| Formula | Symmetry | Functional | Result |
|---|---|---|---|
| ordered Ga<sub>0.125</sub>Al<sub>0.875</sub>N | Cm | r²SCAN | elastic constant C<sub>44</sub> 132 GPa; elastic constant C<sub>55</sub> 119 GPa; elastic constant C<sub>66</sub> 119 GPa; elastic constant C<sub>15</sub> -0.1 GPa; elastic constant C<sub>25</sub> -0.7 GPa; elastic constant C<sub>35</sub> 0.5 GPa |
| gamma-P<sub>3</sub>N<sub>5</sub> | Imm2 | r²SCAN | elastic constant C<sub>44</sub> 74.8 GPa; elastic constant C<sub>55</sub> 124 GPa; elastic constant C<sub>66</sub> 107 GPa |
| Zr<sub>2</sub>Fe<sub>2</sub>Si<sub>2</sub>C | C2/m | r²SCAN | elastic constant C<sub>44</sub> 153 GPa; elastic constant C<sub>55</sub> 95.4 GPa; elastic constant C<sub>66</sub> 108 GPa; elastic constant C<sub>15</sub> 19.3 GPa; elastic constant C<sub>25</sub> 0.1 GPa; elastic constant C<sub>35</sub> -15.3 GPa |
| HoRu2SiC | No. 63 | r²SCAN | elastic constant C<sub>44</sub> 67.8 GPa; elastic constant C<sub>55</sub> 112 GPa; elastic constant C<sub>66</sub> 80.4 GPa |
| Y<sub>2</sub>Ga<sub>2</sub>Al | C2/m | r²SCAN | elastic constant C<sub>44</sub> 68.1 GPa; elastic constant C<sub>55</sub> 51.0 GPa; elastic constant C<sub>66</sub> 62.5 GPa; elastic constant C<sub>15</sub> -5.8 GPa; elastic constant C<sub>25</sub> 2.7 GPa; elastic constant C<sub>35</sub> 1.0 GPa |
| BaCu(SO<sub>4</sub>)<sub>2</sub> | P-1 | r²SCAN | elastic constant C<sub>44</sub> 29.5 GPa; elastic constant C<sub>55</sub> 37.8 GPa; elastic constant C<sub>66</sub> 37.7 GPa; elastic constant C<sub>14</sub> -13.8 GPa; elastic constant C<sub>15</sub> -2.3 GPa; elastic constant C<sub>16</sub> 4.0 GPa |
| CrV<sub>2</sub>O<sub>6</sub> | Pc | r²SCAN+U | elastic constant C<sub>11</sub> 234 GPa; elastic constant C<sub>12</sub> 134 GPa; elastic constant C<sub>13</sub> 119 GPa; elastic constant C<sub>22</sub> 224 GPa; elastic constant C<sub>23</sub> 116 GPa; elastic constant C<sub>33</sub> 388 GPa |
| NH<sub>4</sub>Zn<sub>4</sub>(NH<sub>3</sub>)(PO<sub>4</sub>)<sub>3</sub> | P-1 | r²SCAN | elastic constant C<sub>11</sub> 78.1 GPa; elastic constant C<sub>12</sub> 22.8 GPa; elastic constant C<sub>13</sub> 23.3 GPa; elastic constant C<sub>22</sub> 49.9 GPa; elastic constant C<sub>23</sub> 20.4 GPa; elastic constant C<sub>33</sub> 66.1 GPa |
| Sc<sub>4</sub>BiSb<sub>2</sub>As | P2/m | r²SCAN | elastic constant C<sub>44</sub> 56.0 GPa; elastic constant C<sub>55</sub> 55.9 GPa; elastic constant C<sub>66</sub> 43.4 GPa; elastic constant C<sub>15</sub> -16.8 GPa; elastic constant C<sub>25</sub> 16.8 GPa; elastic constant C<sub>35</sub> 0.4 GPa |
| ZrPN3 | No. 15 | r²SCAN | elastic constant C<sub>46</sub> -12.4 GPa |
| Zr<sub>6</sub>CON<sub>2</sub> | R3 | r²SCAN | elastic constant C<sub>15</sub> -4.3 GPa |
| Ba<sub>4</sub>As<sub>2</sub>O | Cmce | r²SCAN+rVV10 | elastic constant C<sub>11</sub> 75.5 GPa; elastic constant C<sub>12</sub> 22.4 GPa; elastic constant C<sub>13</sub> 32.0 GPa; elastic constant C<sub>22</sub> 72.1 GPa; elastic constant C<sub>23</sub> 35.0 GPa; elastic constant C<sub>33</sub> 57.8 GPa |